Calculated properties

Task: estimate the HSE06 result for Zr on Al's site next to a vacancy of N in wurtzite AlN (space group P63mc) (charge +1, spin 1/2, about Cs symmetry, nucleus: Al with 3 N at 1.86 to 1.90 Å, 3.04 Å from the atom with the most spin, mean of 2 alike).
Answer: quadrupole coupling eQVzz/h of ²⁷Al 10.2 MHz, field-gradient asymmetry η 0.45, net spin on the atom (in its Voronoi cell) 0.052 electrons, net s spin on the atom (in its PAW sphere) 0.002 electrons, net p spin on the atom (in its PAW sphere) 0.005 electrons and net d spin on the atom (in its PAW sphere) 0.004 electrons